DFT results

Compound & Space group & System & measured & Method & Remark & Result \\
\hline
Mo2S3Se & Cm & two-dimensional (2D) nanosheet, 2-layer & - & HSE06@PBE & doubtful & ionization energy 5.88 eV \\
HfSnS4 & C2/m & sheet, 1 layer & - & PBE+D3(BJ) & - & average nearest-neighbor distance ⟨dNN⟩ 2.551 Å; vertical distance between the top and bottom atoms 2.945 Å; a-axis lattice constant 3.628 Å; lattice constant b 6.360 Å \\
PbCdTe2(11-20) slab & R-3m & 4.4 Å thick & - & DFT (LDA) & - & conduction band minimum below the vacuum level 4.15 eV \\
InAl4GaN6 & P1 & - & - & PET-MAD-S 1.6+D3(BJ) (machine-learned potential) & - & aggregate compressional wave velocity VP 8.602 km s⁻¹; transverse wave speed cT in a polycrystalline solid 4.914 km s⁻¹; ΘD (elastic) 726.0 K \\
niobium diarsenide (NbAs2) & I4/mmm & - & NbAs2 (monoclinic, C2/m): density 7.41 g/cm³ & DFT-PBEsol & - & a-axis lattice constant 3.400 Å; lattice parameter c 8.476 Å; ρ 8.229 g/cm3; average nearest-neighbor distance ⟨dNN⟩ 2.751 Å; minimum distance between any two atoms 2.743 Å \\
CdSn5O6 & Pm & two-dimensional (2D) nanosheet, thickness 1 layer & - & PBE+D3(BJ) & - & energy of cleavage 0.56 J m-2 \\
CdZnS2(11-20) slab & R3m & 3.9 Å thick & - & DFT-PBEsol & - & conduction band minimum below the vacuum level 3.66 eV \\
CaMnSi(1 0 0) slab & P4/nmm & 9.8 Å thick & - & PBE+D2 & - & electron work function 3.39 eV \\
Ti2HfCN2(1 1 0) slab & I4/mmm & 8.8 Å thick & - & PW91 & - & average DOS within approximately ±0.2 eV of the Fermi level 0.307 states/eV per atom \\
AuAg9In2 & P4/mmm & Pb_In, 1 out of 4 & - & MACE-MPA-0 (machine-learned potential) & - & substitution energy 0.55 eV \\
NaMoO3 & R-3c & - & - & DFT-PBEsol & - & atomic volume 11.4 A^3/atom \\
Al2GaP2As & P3m1 & (11-20) surface, 7.9 Å film & - & PET-OMat-S+D3(BJ) (machine-learned potential) & - & surface formation energy 1.02 J m-2 \\
SnCu & - & (10-10) surface slab, approx. thickness 7 Å, Au instead of the outermost Sn & - & DFT-PBEsol & doubtful & average DOS within approximately ±0.2 eV of the Fermi level 0.418 states/eV per atom \\
Cd2HgZn2Se5 & Cm & - & - & HSE06@PBE & - & calculated band gap 1.08 eV \\
pyrite-type zinc diselenide(1 1 0) slab & Pa-3 & 4.4 Å thick & - & DFT-PBEsol & - & average nearest-neighbor distance ⟨dNN⟩ 2.416 Å; film thickness (nucleus to nucleus) 4.406 Å; minimum distance between any two atoms 2.398 Å \\
yttrium tantalate (YTaO4) & P21 & (0 0 1) surface plane, 15.9 Å thick & - & DFT-PBEsol & - & ionization energy 3.60 eV \\